First-principles data

At the PBE level, Co3Cu3Sn2 (Pmm2, #25) (+2.4% uniaxial strain along [100]) shows a density of states within about 0.2 eV of the Fermi level of 0.980 states/eV per atom, a spin polarisation near the Fermi level of -54.70 % and a largest spin moment on one atom of 1.210 μB.
According to r2SCAN, SnSi3C (C2/m, #12) (remark: doubtful) has a density of states within about 0.2 eV of the Fermi level of 0.298 states/eV per atom.
At the revTPSS level, Ni4GeSi3 (R3, #146) shows a density of states within about 0.2 eV of the Fermi level of 0.339 states/eV per atom.
At the PBEsol level, Cs2ZrPAs (Immm, #71) (remark: doubtful: it relaxed to a cell whose proportions differ from the given one's by over 8%) shows a density of states within about 0.2 eV of the Fermi level of 1.144 states/eV per atom.
At the LDA level, NbMoSSe3 (P3m1, #156) (+2% uniaxial strain along [1-100]) shows a density of states within about 0.2 eV of the Fermi level of 0.473 states/eV per atom.
According to r2SCAN, HfCrCSi (R3m, #160) has a density of states within about 0.2 eV of the Fermi level of 0.540 states/eV per atom and a mean Fermi velocity of 2.498 10⁵ m/s.
According to PBE, WP2 (C2/m) (+0.5% biaxial strain in the (010) plane) has a density of states within about 0.2 eV of the Fermi level of 0.270 states/eV per atom.
According to PBE, PbCd2S3 (Cmmm, #65) has a density of states within about 0.2 eV of the Fermi level of 0.095 states/eV per atom.
According to LDA, HfTi3C3N (R3m) (-0.5% biaxial strain in the (0001) plane) has a density of states within about 0.2 eV of the Fermi level of 0.180 states/eV per atom.
At the r2SCAN level, D023 zirconium trialuminide (I4/mmm, #139) shows a density of states within about 0.2 eV of the Fermi level of 0.251 states/eV per atom.
At the r2SCAN+rVV10 level, CuInSb (I4mm, #107) (remark: doubtful) shows a density of states within about 0.2 eV of the Fermi level of 0.411 states/eV per atom and a mean Fermi velocity of 9.214 10⁵ m/s.
At the SCAN level, SnSi3C2Ge2 (P3m1) shows a density of states within about 0.2 eV of the Fermi level of 0.213 states/eV per atom.